[HISS] interstitial H near the interface of amorphous Al2O3 on amorphous SiO2, 3.5 Å into the amorphous SiO2 from interface 2, bonded to 1 O at charge +1, bonded to 2 Al at charge -1 (remark: one site in one model; a metastable level in HSE06; not converged with the cell's size; its depth differs with its charge; the same calculation in HSE06 missed its lab check): (+1/0) charge transition level above the VBM of amorphous Al2O3 = 5.75 eV
[LAK on r2SCAN geometries] amorphous In-Ga-Zn-O (In:Ga:Zn = 2:1:1), Ga atom (bonded to 4 O at 1.84 to 1.91 Å), defect-free, melt-quenched sample 4 (remark: such values missed their lab check; a learned potential made the glass): ⁷¹Ga quadrupolar coupling constant C_Q = 12.1 MHz
[rev-vdW-DF2] subsurface O_i in Nb(110), 1.6 oxygen atoms per nm², in the most stable of the sites lying up to 2.15 Å under the surface: smallest of the three oxygen vibration frequencies in the rigid-lattice approximation = 325 cm⁻¹, wavenumber ν̃ of the second highest of three localised oxygen vibrations in a static lattice = 344 cm⁻¹, vibrational wavenumber of O in the frozen host (highest of its three modes) = 572 cm⁻¹
[PBEsol] aluminum nitride, Si-for-Al substitution, in the q = +1 charge state: Si–N distance to the 4 nearest N neighbors = 1.78 Å, Si–N stretching force constant for the 4 nearest N neighbors = 11.4 eV/Å²
[r2SCAN+rVV10] initially bare Mo(100), after adsorbing 20.2 F per nm², 0.79 nm² cell (remark: a rebuilt layer, which a real surface needn't reach; r2SCAN+rVV10's magnetism here may be an artefact): mean Bader charge before the modification, lifted surface Mo bonded to 6 F of the added atoms = -0.10 e, average Bader atomic charge after the modification, for lifted surface Mo bonded to 6 of the added F = 2.82 e
[ωB97M-V//PBE0-D3(BJ)] the gas-phase reaction Al(NMe2)2(OiPr) → Al(NMe2)2 + OiPr (remark: not checked against measurements): bond dissociation energy at 298 K (as an enthalpy) = 495.8 kJ mol⁻¹, ΔG (298 K, 1 bar) = 440 kJ mol⁻¹, ΔG (500 K, 1 bar) = 399 kJ mol⁻¹, ΔG (700 K, 1 bar) = 359 kJ mol⁻¹
[DD-RSH-CAM] gallium phosphide, interstitial Mo atom (remark: a lower state may be missing; this method missed its lab check on levels): zero-phonon energy for electron capture at a centre of charge +1 = 1.22 eV, E_rel (e⁻ capture at q = +1) = 0.17 eV, avg. phonon energy (e⁻ capture at q = +1) = 29 meV, HR factor S, lower limit (e⁻ capture, charge state +1) = 5.7, configuration-coordinate crossing-point barrier for electron capture by the +1 charge state = 1.68 eV, PL peak position for radiative electron capture by the +1 charge state = 1.06 eV
[B3LYP-D4/C-PCM with no outer waters] Hg(NH2OH)(H2O)5²⁺ (aq), distorted octahedral, singlet, ligand bound by 1 amine N, protonated at O on N; ligand, in any protonation state: hydroxylamine: maximum harmonic vibrational wavenumber = 3842 cm⁻¹